r2SCAN+rVV10//rev-vdW-DF2 predicts that CH₃NH₂* → CH₃* + NH₂* on Ni(111) (remark: the same calculation in rev-vdW-DF2 missed its lab check) has an energy barrier for the surface reaction from the adsorbed initial state of 1.98 eV and an E_TS relative to the gas-phase reactant of 0.73 eV.
HSE06-D3(BJ) gives the band of the Al-O stretch of OH bonded to two Al (mixed with the motion of the slab's own bonds; one mode per cell) at the reacting site after the step O-H* + SiMe3Cl → O-SiMe3* + HCl on hydroxyl-terminated α-Al₂O₃(0001) (15.3 μ-OH/nm²) (simulation cell of 1.4 nm²) (remark: such values missed their lab check in r2SCAN+rVV10; the product may have lower forms; less sure, as it couples to atoms that were held) a harmonic wavenumber of 665 1/cm.
ωB97X-D3(BJ) predicts that gaseous SiEt(NMe2) (name: (dimethylamido)(ethyl)silicon) has a center–ligand internuclear distance R(Si–C) of 1.910 Å, a r(Si-N) of 1.715 Å and an angle subtended at Si by C and N of 102 degrees.
r2SCAN with semicore states gives an In atom (bonded to 6 O at 2.08 to 2.35 Å) in amorphous phase of In-Ga-Zn-O with 10:1:1 cation stoichiometry (quenched, defect-free, sample ID 4) (remark: such values missed their lab check, which had only other elements; a learned potential made the glass) a QCC C_Q for In-115 of -246 MHz.
HSE06 hybrid DFT predicts that a Ga dangling bond (backed by two As and one O) near the interface of Al2O3 on cation-terminated In0.5Ga0.5As(001) (0.4 Å into the In0.5Ga0.5As from interface 1, the upper cation-terminated (001) face of In0.5Ga0.5As against Al2O3) (remark: one site in one model; this method missed its lab check) has an isotropic 69Ga hyperfine parameter at the most spin-polarized atom in charge state 0 of 3137.5 MHz.
r2SCAN+rVV10 on rev-vdW-DF2 geometries predicts that an ordered monolayer of the carboxylic acid C19H38O2 (R-COOH → RCOO* + ½ H2, R = octadecyl) on unmodified iridium (111) (remark: this kind of calculation missed its lab check) has a surface density that minimises the energy per adsorbed molecule (3.93, 4.49 and 5.24 compared) of 4.49 molecules/nm².
r2SCAN+rVV10 gives wurtzite AlN with La on 16.7% of the cation sites ((0001) film at +3% biaxial strain, one quasi-random Al40La8N48 cell) a mean BEC of Al perpendicular to c of 2.61 e, an average Born effective charge of Al, ∥ c of 2.73 e, a mean BEC of La perpendicular to c of 3.75 e, an average Born effective charge of La, ∥ c of 4.00 e, a mean BEC of N perpendicular to c of -2.80 e and an average Born effective charge of N, ∥ c of -2.95 e.
ωB97X-D3(BJ) gives the gas-phase reaction MoOF4 + Si(OOH)(OSiH3)3 → MoO(OOSi(OSiH3)3)F3 + HF (second reactant: a molecular model of a hydroperoxide; surface modeled: silica) a length of the reacting Mo–F bond in the first reactant of 1.84 Å, a Mo-F Mayer BO (reacting bond, reactant 1) of 0.90, a Hirshfeld atomic charge on molybdenum in reactant 1 of 1.13 e, a length of the reacting H–O bond in the second reactant of 0.97 Å and a second-reactant Mayer bond order for the H–O bond that undergoes reaction of 0.96.